HSE06 on r²SCAN geometries predicts that a Zn atom (bonded to 4 O at 1.96 to 2.16 Å) in amorphous oxide with a metal composition of In:Ga:Zn = 3:1:1 (no defects, quench #7) (remark: such values missed their lab check; a learned potential made the glass) has a ⁶⁷Zn NMR quadrupolar coupling parameter C_Q of 14.8 MHz.
ωB97M-V//ωB97X-D3(BJ) predicts that the gas-phase ligand exchange RuOF4 + TiCl4 → RuOClF3 + TiCl3F (remark: not checked against measurements) has an enthalpic barrier at 298 K from infinitely separated reactants along the singlet reaction path of 10.3 kJ/mol.
DFT (r2SCAN) predicts that an N dangling bond back-bonded to two Si with F added, near the interface of Si3N4 with the polar faces of GaN (2.7 Å deep in a-Si3N4 on Ga-face GaN (0001), interface 1) (remark: one site in one model; one charge is only metastable; the glass itself may hold the carrier; a lower structure may be missing; the passivant doesn't stay bonded at the defect; the defect moves or rebonds away from this site; the same calculation in HSE06 missed its lab check) has an ε(0/-1) − E_VBM, GaN of 0.31 eV.
binary-encounter-Bethe (BEB) theory on G0W0 levels//ωB97X-D3(BJ) predicts that gaseous CoS2 (name: cobalt disulfide) (remark: not checked against measurements; a ground state's spin is unsure) has an electron-impact total ionization cross section (TICS) at 10 eV of 0.0733 Å², an electron-impact total ionization cross section (TICS) at 12 eV of 0.925 Å², an electron-impact total ionization cross section (TICS) at 15 eV of 2.76 Å², an electron-impact total ionization cross section (TICS) at 20 eV of 5.22 Å², an electron-impact total ionization cross section (TICS) at 30 eV of 8.41 Å² and an electron-impact total ionization cross section (TICS) at 50 eV of 10.7 Å².
r²SCAN+rVV10//rev-vdW-DF2 gives HF* + * → F* + H* on Ir(100), with * a surface site (remark: not checked against measurements) a reaction energy at infinite separation of the adsorbed species of -0.71 eV.
TASK on r²SCAN+rVV10 geometries predicts that a shorted parallel-plate capacitor made of (0001)-oriented WZ Al0.75Y0.25N and (111)-oriented, tantalum-terminated TaC electrodes (monodomain ordered-alloy ferroelectric (zigzag minority-cation chains) 8 cation layers thick, B1 TaC constrained to its in-plane lattice, abrupt interfaces) (remark: the same calculation in HSE06 missed its lab check; the electrode is strained by up to 6.2%) has an electron Schottky barrier height with polarization pointing away from the interface of 1.53 eV, a Schottky barrier for electrons Φ_Bn (P toward the contact) of 1.83 eV, an E_F − E_V at the interface that the polarisation points away from of 2.78 eV and an E_F − E_V at the interface that the polarisation points towards of 2.48 eV.
rev-vdW-DF2//r²SCAN+rVV10 gives the reaction Sc(CF3COO)* + CF3COOH(g) → Sc(CF3COO)2* + H* (on O) at a top Sc atom (originally bonded to 5 O) on clean (111) surface of bixbyite Sc2O3 (1.67 nm² surface cell) (remark: not checked against measurements; a state may be metastable) a reaction energy ΔE for taking up the ligand of -1.27 eV.
DFT (r2SCAN) gives V_O + Cl near the interface of m-HfO2(001) on amorphous SiO2 (0.7 Å from interface 1 in m-HfO2) (remark: one site in one model; shallow levels aren't counted; the defect moves or rebonds away from this site) a favored charge state at E_F = E_V of monoclinic HfO2 of 1 e and a stable charge with the Fermi level at the CBM of monoclinic HfO2 of 0.00 e.
HSE06 ΔSCF predicts that an added Zn atom (bonded to 4 O at 1.92 to 2.00 Å; 5.2 Å into the amorphous Al2O3 from the interface) at Zn on Al's site (charge -1; 5.2 Å into the amorphous Al2O3 from the interface) in a stack of amorphous Al2O3 film on amorphous InGaZn4O7 (remark: atoms' shifts narrowly missed their lab check; one small model of the interface) has a core-level Zn 2p3/2 binding energy (on a scale that puts the mean O 1s line of the amorphous Al2O3 at 531 eV, calibrated to one measured line of each element) of 1021.45 eV.
HSE06 on r²SCAN geometries gives an O atom (bonded to 1 Ga and 3 Zn; to 1 Ga and 2 Zn without the defect; 3.44 Å from the defect) at interstitial H (charge +1; as a hydroxyl; nearest metals Zn at 2.4 Å, Zn at 2.4 Å, Zn at 2.5 Å, Zn at 2.7 Å and In at 2.7 Å) in amorphous oxide with a metal composition of In:Ga:Zn = 1:1:4 (remark: such values missed their lab check; a learned potential made the glass) a NQCC C_Q for ¹⁷O of 1.70 MHz.
r²SCAN+rVV10 predicts that the reaction Ni(OCH3)2* → Ni(OCH3)2(g) at the added Ni atom (originally bonded to 4 Cl) on NiCl2(10-14) plus one NiCl2 unit (1.44 nm² surface cell) (remark: not checked against measurements) has a ΔE_des of the etch product of 2.38 eV.
DFT (r2SCAN) gives zinc blende Al0.67Sc0.33N with Mg on 4.17% of the cation sites and Ti on 4.17% of the cation sites (stress-free, one quasi-random Al28Sc16Ti2Mg2N48 cell) (remark: not checked against measurements) an energy relative to the wurtzite-type (B4) structure of 113.5 meV per formula unit.